Simulation summary

r²SCAN run on V3Sc2O8(001) surface in C2/m, #12 finished: surface energy σ = 0.91 J m⁻²
r²SCAN run on V2Sc3Si3 in P63/mcm, #193 finished: incompressibility = 101 GPa
r²SCAN run on Tl4Ca3 in R-3, #148 finished: spread of SC gap Δ(k) over the FS, r2SCAN = 23 %, r2SCAN superconducting coherence length in the clean limit = 422 nm, λL (clean limit, r2SCAN) = 62 nm, λep⟨(ħω)²⟩ = 45.2 meV², logarithmic moment ω_log of the Eliashberg spectral function at the r2SCAN level = 5.3 meV
strained cells' stresses (r2SCAN+rVV10) run on PdLa2Se3 in Pnma, #62 finished: longitudinal elastic constant cl (input to AMSET) = 106 GPa